First-principles data

Calculations on Fe2PtNi [#47] with DFT (PBEsol) yield a lattice constant a of 2.613 Å, a lattice constant b of 3.614 Å, a lattice constant c of 5.151 Å, a density of 12.48 g/cm³, a mean distance to the nearest neighbour of 2.481 Å and a shortest distance between two atoms of 2.407 Å.
With PET-MAD-S 1.6+D3(BJ) (machine-learned potential), we obtain for a neutral F interstitial in GaS [R-3m] (under +2.4% of biaxial strain in the (0001) plane, 64-atom cell, S-rich) a defect formation energy of -3.06 eV.
Calculations on a Si-for-P substitution (Si_P) in cristobalite-type boron phosphate (1 out of 5) with DFT (PBEsol) yield a substitution energy of 1.39 eV.
With DFT (PBE), we obtain for the Sr2Ag2AsPb (11-20) surface [#187] (4.7 Å slab) a density of states within about 0.2 eV of the Fermi level of 1.000 states/eV per atom.
With DFT (PBEsol), we obtain for a neutral missing O atom (v_O) (site 3 of 6) in CaMn2Si4O12 [#5] (relative to the pure elements, supercell of 38 atoms) a defect formation energy of 4.87 eV.
With DFT (PBEsol), we obtain for a (110)-oriented film of HfRu (t ≈ 9 Å, outermost Hf atoms replaced with Zr) a work function of 4.35 eV.
With PET-OMat-S (machine-learned potential), we obtain for the (100) surface of PtPdGeSi [Pmn21] (7.1 Å film) a surface energy of 1.14 J/m2.
Calculations on ZrNbC2 [#166] with DFT (PBEsol) yield a density of states within about 0.2 eV of the Fermi level of 0.315 states/eV per atom and a mean Fermi velocity of 6.336 10⁵ m/s.
With DFT (r2SCAN), we obtain for the NiAs-type chromium antimonide (11-20) surface (8.0 Å slab) a density of states within about 0.4 eV of the Fermi level of 0.498 states/eV per atom, a spin polarisation near the Fermi level of 45.93 % and a largest spin moment on one atom of 3.628 μB.
With HSE06@PBE, we obtain for the rhombohedral indium sesquioxide (0001) surface (7.4 Å slab) a computed smallest direct gap of 2.960 eV. As measured, bulk In2O3 (cubic bixbyite, Ia-3) has an optical gap of 3.75 eV.
Calculations on PbSnSSe [#160] with PET-OMat-S (machine-learned potential) yield a volume of 27.5 Å³/atom.
Calculations on the GaAl2As2Sb (010) surface [#8] (4.2 Å slab) with DFT (PBE) yield a mean distance to the nearest neighbour of 2.470 Å, a distance between the film's outermost nuclei of 3.019 Å and a shortest distance between two atoms of 2.421 Å.
With HSE06@PBE, we obtain for a (110) film of MgO (about 7 Å thick, with Zn for the outermost Mg) an electron affinity of 4.45 eV.
Calculations on the CaFeCoP2 (100) surface [#119] (5.7 Å slab) with DFT (PBE) (remark: doubtful) yield a mean distance to the nearest neighbour of 2.322 Å, a distance between the film's outermost nuclei of 4.300 Å and a shortest distance between two atoms of 2.110 Å.
With DFT (PBEsol), we obtain for Cu2Sb (dicopper antimonide) [#129] a density of states within about 0.4 eV of the Fermi level of 0.282 states/eV per atom.
With DFT (PBEsol), we obtain for the (11-20) face of Hg (elemental mercury) [#194] (16.2 Å slab) a work function of 4.66 eV. In the lab, Hg (solid, R-3m) shows a work function of 4.46 eV (polycrystal, 173 K, photoemission).
Calculations on a N-for-O substitution (N_O) (site 5 of 5) in ordered BaZr0.5Hf0.25Ti0.25O3 [#107] (4.17% N doping) with optB88-vdW yield a computed widest gap near the Fermi level of 1.697 eV and a computed gap between filled and empty levels of 0.242 eV.
Calculations on a two-dimensional (2D) nanosheet of WSeTe [#186] (layer count 3) with hybrid DFT (HSE06) yield a computed smallest direct gap of 0.763 eV.
With PET-OMAD-S (machine-learned potential), we obtain for SnGe [P63mc] a volume of 28.5 Å³/atom.
With DFT (PBEsol), we obtain for K6Au2Si3Ge5 [Pm] a volume of 29.2 Å³/atom.
With DFT (PBEsol), we obtain for MnFeTi4O8 [#216] a volume of 10.7 Å³/atom.
Calculations on the Ga3As2P (100) surface [#119] (8.0 Å slab) with DFT (PBE) yield a surface energy of 0.61 J/m2.
With DFT (r2SCAN), we obtain for the wurtzite magnesium telluride (10-10) surface (8.0 Å slab) (remark: doubtful: it includes the strain energy of another functional's geometry) a surface energy of 0.34 J/m2.
Calculations on the HfWO4 (100) surface [#65] (10.1 Å slab) with CHGNet 0.3.0 (machine-learned potential) yield a surface energy of 0.70 J/m2.